Computed values

According to r²SCAN, C substituting for O, with H added, near the a-HfO2/a-InGa3Zn2O8 interface (1.9 Å into the amorphous InGa3Zn2O8 from interface 1) (remark: one site in one model; one charge is only metastable; the same calculation in HSE06 missed its lab check) has a trap energy E_T − E_V for the +1/0 transition, with respect to the a-InGa3Zn2O8 valence band of 2.74 eV.
At the HSE06 level, N substituting for O, with H added, near the a-Al2O3/a-InGa3Zn2O8 interface (6.3 Å into the amorphous InGa3Zn2O8 from interface 1) (remark: one site in one model; the passivant doesn't stay bonded at the defect; includes a wider rearrangement of the stack; an unsure charge correction; this method missed its lab check) shows a trap energy E_T − E_V for the +6/+5 transition, with respect to the a-InGa3Zn2O8 valence band of 1.64 eV.